Simulation summary

Ag6InSi (P4/mmm) by LAK -> density of states within about 0.2 eV of the Fermi energy 0.269 states/eV per atom
Cd2NF (P-3m1), on the lattice of Ca2NF by DFT (PBE) -> density of states within about 0.2 eV of the Fermi energy 0.186 states/eV per atom, average electron speed at the Fermi level 1.977 10⁵ m/s
Sn7Si (Cm), -0.75% biaxial strain in the (001) plane by r²SCAN+D3(BJ) -> density of states within about 0.2 eV of the Fermi energy 0.040 states/eV per atom
Ni<sub>5</sub>PdGe<sub>2</sub>Si (Amm2, No. 38), at 3 gigapascals by TPSS -> density of states within about 0.2 eV of the Fermi energy 0.272 states/eV per atom